{"formula": "Si(001)-(2×1)-Br surface", "case": "reaction H(g) + Br* → HBr(g) (abstraction by a radical) at a surface Si atom, cell cross-section 2.36 nm² parallel to the surface", "xc": "RPBE//r2SCAN+rVV10", "remark": "r2SCAN+rVV10 missed its lab check on barriers", "activation barrier relative to the adsorbed state [eV]": 0.04, "relative energy of the transition state (zero = separated reactants) [eV]": 0.11, "reverse barrier from the adsorbed products [eV]": 0.83, "overall activation energy, largest rise from any state to a later one, with desorption included [eV]": 0.11}
{"formula": "the gas-phase dissociative electron attachment e⁻ + Ir(OMe)3 → Ir(OMe)2⁻ + OCH3", "xc": "ωB97M-V//ωB97X-D3(BJ)", "remark": "not checked against measurements", "0 K thermochemical threshold energy [eV]": 0.91}
{"formula": "a-SiO2 (4.1 OH/nm²)", "case": "reaction acetone → C3H6O* (in which the surface's O-Si bond parts), 1.45 nm² supercell, gas pressure 10 Pa", "xc": "transition-state theory on HSE06-D3(BJ)//r2SCAN+rVV10", "remark": "r2SCAN+rVV10 missed its lab check on sticking probabilities; one patch of a glass that a learned potential made; the slab has a lower form; with estimated vibrations", "base-10 logarithm of the per-site net rate in s⁻¹ at 150 °C, assuming no competing reactions": -14.9, "base-10 logarithm of the per-site net rate in s⁻¹ at 250 °C, assuming no competing reactions": -12.1, "base-10 logarithm of the per-site net rate in s⁻¹ at 350 °C, assuming no competing reactions": -10.5, "base-10 logarithm of the per-site net rate in s⁻¹ at 450 °C, assuming no competing reactions": -9.3}
{"formula": "hydrogen interstitial close to the amorphous Al2O3/amorphous InGaZn4O7 interface", "case": "2.2 Å from interface 1 in a-InGaZn4O7, bonded to 1 O for q = +1 and to 2 Ga for q = -1", "xc": "HSE06 hybrid DFT", "remark": "one site in one model", "total spin magnetization in charge state +1 [μ_B]": 0.00, "H–O bond length, the shortest bond of the H atom, in charge state +1 [Å]": 0.982, "Q(H) from IAO analysis, charge state +1 [e]": 0.38}
{"formula": "clean a-HfO2 surface", "case": "MoO2Cl2 adsorbed, 1.19 nm² supercell, gas pressure 10 Pa", "xc": "transition-state theory on r2SCAN+rVV10", "remark": "one patch of a glass that a learned potential made", "base-10 logarithm of the equilibrium fractional coverage of the intact adsorbate at 250 °C, without reactions": 0.0}
{"formula": "oxidation of the Si–H bond in SiHF2-H by peracetic acid in aqueous solution", "case": "3 additional explicit water molecules, 1 M etchant, stepwise oxidation", "xc": "ωB97M-V/SMD//B3LYP-D4", "remark": "this method missed its lab check", "gas-phase electronic term ΔE‡_gas of the Gibbs energy of activation at 25 °C [kJ/mol]": 42.6, "continuum solvation component of the Gibbs free energy barrier at 25 °C [kJ/mol]": -16.7, "zero-point correction to the Gibbs free energy barrier at 25 °C [kJ/mol]": 2.0, "thermal enthalpy contribution to the Gibbs free energy of activation at 25 °C [kJ/mol]": -1.6, "entropy term (-TΔS) of the free energy barrier at 25 °C [kJ/mol]": 52.7}
{"formula": "the reaction Ir(CH2CHCH2)* → Ir* + CH2CHCH2* on Al/Ir-terminated IrAl(110)", "xc": "RPBE//rev-vdW-DF2", "remark": "this method puts whole depositions too far uphill", "reaction energy for separately adsorbed reactants and products [eV]": 0.83}
{"formula": "tetragonal lead titanate", "case": "point defect P_Pb", "xc": "HSE06 hybrid DFT", "remark": "the host's gap is unsure; this method missed its lab check", "charge-state transition level (+3/+1) referenced to the VBM [eV]": 1.43, "charge-state transition level (+3/+1) under the CBM [eV]": 1.71, "charge-state transition level (+1/0) referenced to the VBM [eV]": 2.75, "charge-state transition level (+1/0) under the CBM [eV]": 0.40}
{"formula": "nitrogen substituting for oxygen in amorphous indium gallium oxide with In:Ga = 1:2", "case": "charge -1, as a nitride ion, with N bonded to Ga at 1.88 Å, Ga at 1.89 Å, Ga at 2.06 Å, Ga at 2.14 Å", "xc": "r2SCAN meta-GGA", "remark": "a learned potential made the glass", "highest harmonic LVM wavenumber of the defect in a rigid host [cm-1]": 778, "QTAIM charge of that N atom [e]": -1.62}
{"formula": "elementary reaction SiF* → F* + Si* on the Si-terminated (011) surface of IrSi in the b < a < c axis setting", "xc": "rev-vdW-DF2", "remark": "not checked against measurements", "reaction energy for separately adsorbed reactants and products [eV]": -0.19}
{"formula": "CH2NC(CH3)NC adsorbed on Ir(111)", "xc": "r2SCAN+rVV10//rev-vdW-DF2", "remark": "the same calculation in rev-vdW-DF2 missed its lab check", "formation energy w.r.t. CH4(g) + NH3(g) + H2(g) [eV]": 4.43}
{"formula": "otherwise H-covered 4H-SiC(11-20)", "case": "reaction SiH2(g) → SiH2* (addition to dangling bonds; one Si atom bonds to the bare site) at a bare Si atom, neighbouring C site occupied by H, cell area 1.07 nm²", "xc": "r2SCAN+rVV10", "r(Si-Si), bond formed, in the product geometry [Å]": 2.35}
{"formula": "TiCl4 on a GaN(0001) slab with 75% as many F as top Ga atoms", "case": "associative (non-dissociative) adsorption at 0.95 nm⁻²", "xc": "RPBE-D3//r2SCAN+rVV10", "remark": "not checked against measurements; partly dissociated, with a bond stretched by over 18%; the slab has an unscreened polarization field; a bond of the surface opens", "ΔE_ads (negative means binding) [eV]": -1.99}
{"formula": "non-crystalline In–Ga–Zn oxide with [In]:[Ga]:[Zn] = 2:1:1", "case": "O atom (neighbours Ga at 1.94 Å (which has 5 O), Zn at 2.00 Å (5 O), In at 2.10 Å (5 O)), quenched sample no. 1, free of defects", "xc": "r2SCAN meta-GGA", "remark": "not checked against measurements; a learned potential made the glass", "initial-state ΔBE(O 1s) vs. the O mean in the defect-free film [eV]": 0.24}
{"formula": "reaction BCl(AsH3)(g) + e⁻ → B(AsH3)(g) + Cl⁻(g)", "xc": "r2SCAN-D4//ωB97X-D3(BJ)", "remark": "not checked against measurements; the neutral has a lower form", "0 K thermochemical threshold energy [eV]": 1.28}
{"formula": "low-density amorphous InGaZnO4 (5.24 g/cm³)", "case": "O atom (bonded to 1 In, 1 Ga and 1 Zn; 3.00 Å from the defect) at interstitial H (charge +1; as a hydroxyl; nearest metals Zn at 2.4 Å, In at 2.6 Å, Zn at 2.6 Å, Zn at 2.8 Å and In at 2.9 Å)", "xc": "LAK on r2SCAN geometries", "remark": "such values missed their lab check; a learned potential made the glass", "C_Q (e²qQ/h) of ¹⁷O [MHz]": 4.46}
{"formula": "aqueous [Co(C2H3O2)(H2O)5]²⁺", "case": "octahedral, singlet, ligand bound by 1 carboxyl O; ligand, in any protonation state: acetate", "xc": "B3LYP-D4/C-PCM with no outer waters", "highest harmonic frequency [cm-1]": 3768}
{"formula": "Ru (ruthenium)", "sg": "P63/mmc", "case": "substitutional Sc solute on the Ru site at the core of a basal-slip ⟨a⟩ edge dislocation, b = 1/3⟨11-20⟩, ξ ∥ ⟨1-100⟩, gliding on (0001), periodic images of the defect 9.3 Å apart along the line", "xc": "DFT (PBEsol)", "remark": "the same calculation in r2SCAN missed its lab check in other metals", "defect–dislocation interaction energy, with attraction counted as positive [eV]": 2.02}
{"formula": "TiN", "sg": "Fm-3m", "case": "(153) surface, unreconstructed, vicinal to N-ended (111), second lowest-energy edge termination in PBEsol at midway chemical potentials, whose least coordinated atom is N with 2 neighbours, stoichiometric", "xc": "RPBE on rescaled PBEsol geometries", "remark": "not checked against measurements", "vacuum work function [eV]": 5.71, "lab value": "TiN (Fm-3m): work function 3.75 eV"}
{"formula": "reaction Co(CH3CH(CH2)CH3)Cl* → CoCl* + CH3CH(CH2)CH3* on Al/Co-terminated CoAl(110)", "xc": "RPBE//rev-vdW-DF2", "remark": "this method puts whole depositions too far uphill; the program warned about an electronic state", "reaction energy for separately adsorbed reactants and products [eV]": -0.74}
{"formula": "single interstitial Mo atom in a-Si4O5N2", "case": "averaged over the lowest-energy site in each cell", "xc": "HSE06 on r2SCAN geometries", "remark": "not checked against measurements; a learned potential made the glass", "charge-state transition level (+3/+2) referenced to the VBM [eV]": 0.41, "charge-state transition level (+2/+1) referenced to the VBM [eV]": 2.02, "charge-state transition level (+1/0) referenced to the VBM [eV]": 2.30}
{"formula": "Al3Ni2", "sg": "P-3m1", "case": "point defect Si_Al, Al (1a) site", "xc": "r2SCAN + defect scattering theory", "remark": "not checked against measurements", "average residual resistivity per at.% over crystal directions, dilute limit [μΩ cm per at.%]": 1.47, "dρ_0,a/dc (c → 0) [μΩ cm per at.%]": 1.00, "dilute-limit defect resistivity per at.% for current along c [μΩ cm per at.%]": 2.40}
{"formula": "gas-phase dissociative ionization e⁻ + RuMeF2 → RuF2⁺ + CH3 + 2 e⁻", "xc": "CCSD(T)//ωB97X-D3(BJ)", "remark": "not checked against measurements", "0 K thermochemical threshold energy [eV]": 12.48}
{"formula": "the aqueous conversion of [NiF3(OH)(H2O)2]²⁻ (distorted octahedral, triplet) to [NiF3(OH)(H2O)]²⁻ (square pyramidal, triplet)", "case": "balanced by liquid water", "xc": "ωB97M-V/SMD//B3LYP-D4 with no outer waters", "remark": "not checked against measurements; a species may have a lower form", "ΔG°(25 °C) [kJ/mol]": -2.6}